Computed values

With DFT (PBE), we obtain for hexagonal GeTe (space group P6$_{3}$/mmc, hexagonal) (remark: doubtful) a density of states within about 0.2 eV of the Fermi level of 0.112 states/eV per atom.
Calculations on Li5AgO2S (space group P4/mmm) (-1.5% uniaxial strain along [100]) with DFT (PBEsol) (remark: doubtful) yield a hole mass (harmonic mean over directions) of 1.103 m_e.
Calculations on a sheet of CoBrCl (+1.5% biaxial strain in its plane) with r2SCAN meta-GGA (remark: without LO-TO splitting) yield a top optical phonon of 239 cm-1.
With MEAM (force field), we obtain for monoclinic FeNi (space group Cm, monoclinic) ((001) in-plane biaxial strain of +2%) an energy relative to the unstrained cell of 6.658 meV/atom and a mean in-plane stress, positive in tension of 4.543 GPa.